Simulation summary

We ran r2SCAN on orthorhombic Mo$_{2}$Pd$_{5}$Ir (Amm2, no. 38) (remark: without LO-TO splitting) and found that its top zone-centre optical mode is 231 1/cm.
When orthorhombic ScAgZnSn (Pmmm, no. 47) is calculated with r2SCAN (remark: without LO-TO splitting), the top zone-centre optical mode is 242 1/cm.
When monoclinic Hg$_{3}$S$_{2}$Se (C2/c, no. 15) (in the unit cell of Pb$_{3}$S$_{2}$Se) is calculated with PET-OMat-S (machine-learned potential) (remark: without LO-TO splitting), the top zone-centre optical mode is 318 1/cm.
We ran SOGGA11 on tetragonal TiGe$_{2}$ (I4/mmm, no. 139) (remark: without LO-TO splitting) and found that its top zone-centre optical mode is 181 1/cm.
We ran PET-MAD-S 1.6 (machine-learned potential) on rhombohedral CaGeTe$_{2}$ (R$\bar{3}$m, no. 166) (remark: without LO-TO splitting) and found that its top zone-centre optical mode is 196 1/cm.
When tetragonal CdHg$_{2}$ZnTe$_{4}$ (P$\bar{4}$m2, no. 115) (+1% (110) biaxial strain) is calculated with HSE06 (remark: without LO-TO splitting), the top zone-centre optical mode is 173 1/cm.
When tetragonal MgLa$_{4}$Ga (P4/mmm, no. 123) is calculated with PET-MAD-S 1.6 (machine-learned potential) (remark: without LO-TO splitting), the top zone-centre optical mode is 194 1/cm.
We ran PET-MAD-S 1.6 (machine-learned potential) on triclinic Cu$_{4}$Zn$_{2}$Sn$_{2}$Se$_{7}$S (P1, no. 1) (remark: without LO-TO splitting) and found that its top zone-centre optical mode is 291 1/cm.
When rhombohedral AgCuF$_{6}$ (R$\bar{3}$, no. 148) (+2.4% (11$\bar{2}$0) biaxial strain) is calculated with HISS (remark: without LO-TO splitting), the top zone-centre optical mode is 604 1/cm.
We ran MACE-MPA-0 (machine-learned potential) on tetragonal Li$_{7}$O$_{2}$Cl$_{3}$ (I4/mmm, no. 139) (remark: without LO-TO splitting) and found that its top zone-centre optical mode is 593 1/cm.
When Pb3Si11 (I-4m2) is calculated with PBEsol (remark: without LO-TO splitting), the top zone-centre optical mode is 464 1/cm.
We ran HSE03 on hexagonal BaRh (P6$_{3}$/mmc, no. 194) (remark: without LO-TO splitting) and found that its top zone-centre optical mode is 293 1/cm.
We ran SevenNet-0+D3(BJ) (machine-learned potential) on monoclinic Ag$_{4}$HfTe$_{3}$S (Cm, no. 8) (remark: without LO-TO splitting) and found that its top zone-centre optical mode is 342 1/cm.
When BaSrAgBi (F-43m) is calculated with r2SCAN (remark: without LO-TO splitting), the top zone-centre optical mode is 97 1/cm.
When monoclinic K$_{2}$ThCl$_{4}$IBr (Cm, no. 8) is calculated with PBEsol (remark: without LO-TO splitting), the top zone-centre optical mode is 290 1/cm.
We ran r2SCAN on trigonal RuCoPbO$_{6}$ (P312, no. 149) (remark: without LO-TO splitting) and found that its top zone-centre optical mode is 634 1/cm.
When BaMg2Au2 (I4/mmm) is calculated with HSE06 (remark: without LO-TO splitting), the top zone-centre optical mode is 247 1/cm.
When SrCu2O2 (I41/amd) (-1% uniaxial strain along [001]) is calculated with r2SCAN (remark: without LO-TO splitting), the top zone-centre optical mode is 622 1/cm.
We ran PBEsol on Ge3Sn6C (R3m) (remark: without LO-TO splitting) and found that its top zone-centre optical mode is 517 1/cm.
When Na3Sr3AsSb2 (P-62m) is calculated with PBEsol (remark: without LO-TO splitting), the top zone-centre optical mode is 206 1/cm.
We ran PBEsol on hexagonal CsRbLa$_{2}$O$_{4}$ (P$\bar{6}$m2, no. 187) (+3% (0001) biaxial strain) (remark: without LO-TO splitting) and found that its top zone-centre optical mode is 399 1/cm.
When Ca2HgNBi (P4/mmm) is calculated with HSE06 (remark: without LO-TO splitting), the top zone-centre optical mode is 391 1/cm.
We ran PBEsol on monoclinic BaAs$_{3}$ (C2/m, no. 12) (remark: without LO-TO splitting) and found that its top zone-centre optical mode is 242 1/cm.
We ran PBEsol on monoclinic Sr$_{2}$P$_{2}$O$_{7}$ (C2/m, no. 12) (remark: without LO-TO splitting) and found that its top zone-centre optical mode is 1074 1/cm.